First-principles data

compound; space group; system; functional; remark; result
Mg5PdCu4; P4/mmm; (110) surface, 6.6 Å film; HSE06; -; density of states within about 0.2 eV of the Fermi level 0.324 states/eV per atom
tetragonal Be2STe; I-42d; chlorine replacing sulfur, sublattice concentration 1/8; PBEsol; -; "theoretical widest gap near the Fermi level 1.862 eV; theoretical gap between filled and empty levels 0.000 eV"
Mg2Cd3S4Se; Imm2; P substituting for S (site 2 of 4), 1 in 20; r²SCAN+rVV10; -; "theoretical widest gap near the Fermi level 1.602 eV; theoretical gap between filled and empty levels 0.402 eV"
tetragonal Hf4MoPd; P4/mmm; yttrium replacing hafnium (next to 9 Hf, 1 Mo and 4 Pd), sublattice concentration 1/16; HSE06; -; density of states within about 0.4 eV of the Fermi level 0.969 states/eV per atom
MgAg8In2; C2/m; (100) surface, 21.5 Å film; vdW-DF-C09; -; density of states within about 0.2 eV of the Fermi level 0.294 states/eV per atom
AuCu5Sn4; P1; -; r²SCAN; -; "lattice constant a 4.109 Å; lattice constant b 5.301 Å; lattice constant c 8.249 Å"
tetragonal tungsten digermanide (WGe2); I4/mmm; (101)-oriented surface, 9.2 Å thick film; HSEsol; -; work function 4.92 eV
Ca2Ag2SeTeF2; P4mm; -; r²SCAN; -; volume 19.6 Å³/atom
hexagonal hafnium mononitride (HfN); P63/mmc; -; BLYP; -; density of states within about 0.4 eV of the Fermi level 0.242 states/eV per atom
BaGa4O7; C2/c; -; PBEsol+D3; doubtful: it includes the strain energy of another functional's geometry; formation energy -2.17 eV/atom
trigonal TaWC; P-3m1; -; PET-OMat-S (machine-learned potential); -; "shear modulus (Hill average) 128.1 GPa; Young's modulus (Hill average) 331.2 GPa; elastic constant C11 448.8 GPa; elastic constant C12 146.3 GPa; elastic constant C13 182.0 GPa; elastic constant C33 478.9 GPa"
hexagonal Mg3Y3ZnSi2; P-62m; -; r²SCAN; -; formation energy -0.58 eV/atom